First-principles data

BEEF-vdW on rev-vdW-DF2 geometries predicts that an ordered monolayer of the silanetriol C7H10O3Si (O-H* + R-Si(OH)3 → O-Si(OH)2R* + H2O, R = benzyl) on (0001) surface of β-Si3N4 with OH and NH coverages of 6.0 and 6.0 nm⁻² (remark: this kind of calculation missed its lab check; the silanes aren't cross-linked) has a preferred areal density based on per-molecule energy (2 versus 4) of 2.00 molecules/nm².